First-principles data

Compound; Symmetry; Method; Mass per unit volume [g/cc]; E_compound − E_competing phases [meV per atom]; Cohesive energy [eV atom⁻¹]; Electronic density of states at the Fermi level N(EF) [per eV per atom]
ZrNi3Zn9; C2/m; r2SCAN; 8.06; 5; 2.79; 0.37